## 4H-silicon carbide
MS2 results
hole mass (harmonic mean over directions): 0.619 m_e
observed: hole mass = 1 m_e (4H, 300 K)

## monoclinic tantala (C2/m, No. 12), +3% shear strain between [001] and [010]
DFT-r2SCAN results
remark: doubtful: it relaxed to a cell whose proportions differ from the given one's by over 8%
calculated band gap: 3.60 eV
observed: unstrained Ta2O5 (phase not stated): band gap = 4.2 eV (300 K)